r²SCAN gives LaNpO4(OH)2 (P-1) an E<sub>form</sub> of -2.45 eV atom⁻¹. r²SCAN predicts that CuHfF<sub>6</sub> (#225) has an E<sub>form</sub> of -3.19 eV atom⁻¹. r²SCAN gives Cr<sub>3</sub>Mn<sub>3</sub>B<sub>8</sub> (#25) an E<sub>form</sub> of -0.34 eV atom⁻¹. r²SCAN gives TlMnHfS<sub>3</sub> (#63) an E<sub>form</sub> of -1.21 eV atom⁻¹. r²SCAN+rVV10 gives Gd<sub>5</sub>C<sub>2</sub>Cl<sub>9</sub> (#14) an E<sub>form</sub> of -2.20 eV atom⁻¹. r²SCAN+U+rVV10 predicts that Cs2LiNiCl6 (P-3m1) has an E<sub>form</sub> of -1.66 eV atom⁻¹. r²SCAN+rVV10 predicts that Cs<sub>6</sub>SrCl<sub>8</sub> (#148) has an E<sub>form</sub> of -2.43 eV atom⁻¹. r²SCAN gives HoIrGe (Pnma) an E<sub>form</sub> of -1.04 eV atom⁻¹.